Simulation summary

| crystal | space group | case | observed | method | remark | workfunction [eV] |
|---|---|---|---|---|---|---|
| Re1 S4 W1 | Pmmn, #59 | nanosheet, number of layers: 2 | - | r2SCAN+rVV10 | - | 4.43 |
| In1 Mg1 Pt1 | - | (110) slab, about 11 Å thick, with gallium in place of the outermost indium | - | TM | - | 3.92 |
| N3 Y2 Zr1 | P-3m1, #164 | (10-10) surface, d_slab = 11.6 Å | - | GGA-PBEsol | - | 3.37 |
| La3Pd2Ag | R-3c | (11-20) surface, 7.7 Å film | - | r²SCAN | doubtful: the cells may differ in a second way, such as a distortion that only some of them made, so their differences needn't come from the stated change | 2.79 |
| Sc2Pt4AlGe | Amm2 | (010) surface, 3.5 Å film | - | optB88-vdW | - | 3.00 |
| La2NBi | P4/nmm | (100) surface, 11.9 Å film | - | r2SCAN+SOC | - | 2.66 |
| Ge1 Zr2 | - | (101) slab, thickness ≈ 10 Å | - | HSE12s | doubtful: this k-mesh is coarse for a metal | 3.38 |
| Y2Pt6Si | R-3m | (0001) surface, 11.5 Å film | - | r2SCAN+SOC | - | 4.90 |
| Ga2 Ir1 Ti5 | I4/mmm, #139 | (1 0 0) surface, d_slab = 11.3 Å | - | MS1 | - | 4.49 |
| Au1 Cu1 In1 Ti1 | F-43m, #216 | (1 1 0) surface, d_slab = 4.5 Å | - | r²SCAN | - | 4.27 |
| Ga1 In1 La1 Y1 | F-43m, #216 | (1 1 0) surface, d_slab = 10.5 Å | - | optB86b-vdW | - | 3.40 |
| In1 Pt2 Y1 | - | (010) slab, thickness: approx. 9 Å, indexing: ordered cell | - | r²SCAN | - | 4.17 |
| Cu1 Pt4 Sn1 | C2/m, #12 | (0 1 0) surface, d_slab = 9.4 Å | - | r²SCAN | - | 5.34 |
| B1 Pd2 | Pnnm, #58 | (0 1 0) surface, d_slab = 10.2 Å | - | SG4 | - | 4.44 |
| Ni2AgAl3 | P3m1 | (11-20) surface, 6.9 Å film | - | GGA-PBEsol | - | 4.34 |
| Hf2Ru | P4/mmm | (110) surface, 9.1 Å film | - | r2SCAN+rVV10 | - | 4.26 |
| niobium tetratelluride | P4/mcc, #124 | (1 0 0) surface, d_slab = 13.0 Å | - | HISS+SOC | - | 5.05 |
| Au3 Cu2 In1 | Cmmm, #65 | (0 1 0) surface, d_slab = 19.4 Å | - | r2SCAN+SOC | - | 4.64 |
| Hf2AlC MAX phase | - | (10-10) surface, d_slab = 8.4 Å | - | r2SCAN+D3(BJ) | - | 3.92 |
| TiCo5 | Cmmm | (100) surface, 7.0 Å film | - | LDA | doubtful | 4.68 |
| Ga1 Pd2 Sr2 | Fdd2, #43 | (1 0 0) surface, d_slab = 7.6 Å | - | r²SCAN | - | 2.98 |
| LaRhNP | P4/nmm | (100) surface, 5.8 Å film | - | mBEEF | - | 3.09 |
| As2 Ni1 Rb2 | Cmcm, #63 | (1 0 0) surface, d_slab = 10.2 Å | - | GGA-PBEsol | - | 2.67 |
| Ir2 Si1 | Pnma, #62 | (0 1 0) surface, d_slab = 4.0 Å | - | GGA-PBEsol | - | 5.20 |
| Cr1 Hf1 N1 | P4/nmm, #129 | (1 0 0) surface, d_slab = 9.3 Å | - | LDA | doubtful | 3.55 |
| C1 Zr3 | R-3m, #166 | (11-20) surface, d_slab = 4.9 Å | - | LDA | - | 3.50 |
| Ni1 Si1 W1 | Pnma, #62 | (0 0 1) surface, d_slab = 10.4 Å | - | BEEF-vdW | - | 4.75 |
| ordered Ta0.5Nb0.5N | P-6m2, #187 | (11-20) surface, d_slab = 8.8 Å | - | vdW-DF-cx | - | 4.02 |
| Hf6FeNi | I4/mmm | (100) surface, 4.5 Å film | - | r²SCAN | - | 3.78 |
| A15 iron | - | (0 0 1) surface, d_slab = 5.0 Å | Fe (bcc, Im-3m): work function = 4.68 eV (single crystal, (001) face) | GGA-PBEsol | - | 4.10 |
| Cr2 Pd1 Te6 | - | nanosheet | - | HSE | - | 5.53 |
| Ag1 Bi1 In1 | F-43m, #216 | (1 1 0) surface, d_slab = 4.8 Å | - | r²SCAN | doubtful | 4.22 |